formula; symmetry; theory; result
V₄W₂Al₃; P1̄; DFT (r2SCAN); "nearest-neighbour spacing d(V–V) 2.58 Å; V–Al nearest-neighbor distance 2.60 Å; V–W nearest-neighbor distance 2.62 Å; nearest-neighbour spacing d(Al–Al) 2.64 Å"
Cs₂Na(CO₃)₂; R3̄m; DFT (r2SCAN); "C–O nearest-neighbor distance 1.28 Å; Na–O nearest-neighbor distance 2.46 Å; Cs–O nearest-neighbor distance 3.07 Å"
LaAl₂B₂₈; P1; DFT (r2SCAN); "nearest-neighbour spacing d(B–B) 1.73 Å; Al–B nearest-neighbor distance 2.03 Å; La–B nearest-neighbor distance 2.53 Å"
YGa₃Si; C2/m; DFT (r2SCAN); "nearest-neighbour spacing d(Si–Si) 2.34 Å; nearest-neighbour spacing d(Ga–Ga) 2.38 Å; Y–Ga nearest-neighbor distance 2.89 Å"
Y₆BiSb₃Se₂; C2/m; r²SCAN+rVV10; "Y–Se nearest-neighbor distance 2.95 Å; Y–Sb nearest-neighbor distance 3.00 Å; Y–Bi nearest-neighbor distance 3.06 Å"
LaCuZnGa₂; I4̄m2; DFT (r2SCAN); "Cu–Ga nearest-neighbor distance 2.51 Å; Zn–Ga nearest-neighbor distance 2.51 Å; La–Ga nearest-neighbor distance 3.29 Å"
AgV₄S₈; F4̄3m; DFT (r2SCAN); "V–S nearest-neighbor distance 2.34 Å; Ag–S nearest-neighbor distance 2.40 Å"
TiCo₅; Cmmm; DFT (r2SCAN); "nearest-neighbour spacing d(Co–Co) 2.41 Å; Ti–Co nearest-neighbor distance 2.50 Å"
C₆H₁₆F₂N₄O₂; P1; r²SCAN+rVV10; "H–N nearest-neighbor distance 1.01 Å; H–F nearest-neighbor distance 1.07 Å; C–H nearest-neighbor distance 1.09 Å; C–O nearest-neighbor distance 1.25 Å; C–N nearest-neighbor distance 1.33 Å"
Rb2NpF8; I4/mmm; r²SCAN+U; "Np–F nearest-neighbor distance 2.12 Å; Rb–F nearest-neighbor distance 2.86 Å"
Cs₂NaNpBr₆; Fm3̄m; r²SCAN+rVV10; "Na–Br nearest-neighbor distance 2.83 Å; Np–Br nearest-neighbor distance 2.86 Å; Cs–Br nearest-neighbor distance 4.03 Å"
NaLa3SiS7; P63; DFT (r2SCAN); "Si–S nearest-neighbor distance 2.10 Å; Na–S nearest-neighbor distance 2.76 Å; La–S nearest-neighbor distance 2.93 Å"
Cr(BF₄)₂; C2/m; r²SCAN+U+rVV10; "B–F nearest-neighbor distance 1.35 Å; Cr–F nearest-neighbor distance 1.98 Å"
Ba₂CaGaTe₅; Cmc2₁; r²SCAN+rVV10; "Ga–Te nearest-neighbor distance 2.62 Å; Ca–Te nearest-neighbor distance 3.04 Å; Ba–Te nearest-neighbor distance 3.39 Å"
NiVTe₅; Cmcm; r²SCAN+rVV10; "Ni–Te nearest-neighbor distance 2.54 Å; V–Te nearest-neighbor distance 2.73 Å"
Pt₇Al; Fm3̄m; DFT (r2SCAN); "Pt–Al nearest-neighbor distance 2.77 Å; nearest-neighbour spacing d(Pt–Pt) 2.77 Å"